Q: What does HSE06 ΔSCF on r²SCAN geometries give for interstitial As in diamond cubic Si in Fd-3m (charge +1, atom: As with 5 Si at 2.23 to 2.86 Å, part of the defect) (remark: such values missed their lab check; one k-point can split like atoms by about 0.3 eV)?
A: The core-level As 3d binding-energy shift (relative to As on Si's site at charge +1) is -1.13 eV.

Task: estimate the r²SCAN+rVV10 result for the reaction Si (adatom) + Ge (top layer) → Si (top layer) + Ge (adatom) (an adatom's exchange into the top layer) on otherwise bare Si(001)-2×1 surface with a full top layer of Ge atoms (in-plane supercell area 2.36 nm²) (remark: not checked against measurements).
Answer: activation barrier 0.95 eV and reverse barrier 0.97 eV

Q: What does r²SCAN+rVV10 give for the reaction BH3(g) → BH2* + H* (dissociative adsorption; BH2 goes to the Ge atom and H to the Ga atom) at the two atoms of one dimer (bare Ge and bare Ga) on clean Ge(001)-2×1 (2.56 nm² cell) (remark: this method missed its lab check on barriers)?
A: The activation barrier (from the adsorbed state) is 0.67 eV, the transition-state energy (relative to the separated reactants) is -0.82 eV and the reverse barrier is 0.11 eV.

Task: estimate the optB88-vdW//r²SCAN+rVV10 result for HfCl4 adsorbed on clean rhodium (111) surface (in-plane cell area 0.99 nm²) (remark: not checked against measurements; its electronic state is in doubt; r2SCAN+rVV10's magnetism here may be an artefact).
Answer: molecular adsorption energy (negative if bound) -2.13 eV

Task: estimate the r²SCAN result for the H interstitial paired with the O self-interstitial in InGaZnO<sub>4</sub> in #10 (Ga and Zn ordered in rows, charge +1, C1 symmetry, atom: the defect's O, with 1 O, 1 Ga and 1 In as neighbours).
Answer: on-site force constant (stiffest axis, with all other atoms held) 30.1 eV/Å², on-site force constant (middle axis, with all other atoms held) 20.9 eV/Å² and on-site force constant (softest axis, with all other atoms held) 2.46 eV/Å²

Q: What does rev-vdW-DF2 give for a single magnesium solute atom on a substitutional site 4.6 Å below the (100) surface of tungsten?
A: The height of Mg above the clean surface's top atoms is -4.65 Å, the displacement of Mg from the lattice site is 0.01 Å, the distance from Mg to the nearest W is 2.77 Å, the Bader charge of Mg is 1.49 e and the largest displacement of a host atom is 0.05 Å.

Q: What does r²SCAN with semicore states give for an O atom (bonded to 2 In and 2 Zn at 1.96 to 2.21 Å) in a-In–Ga–Zn–O with cation ratio In:Ga:Zn = 3:1:2 (quenched structure 1, no defects) (remark: such values missed their lab check; a learned potential made the glass; the sign means little, as η is near 1)?
A: The quadrupole coupling C_Q of ¹⁷O is 2.28 MHz.

Q: What does HSE06 give for m-phase ZrO<sub>2</sub> (space group P21/c) with 12.5% Ge on the cation sublattice in a clustered, adjacent-site configuration (supercell of Zr<sub>28</sub>Ge<sub>4</sub>O<sub>64</sub>, σ<sub>ij</sub> = 0 for all components) (remark: not checked against measurements)?
A: The mean optical permittivity is 4.48.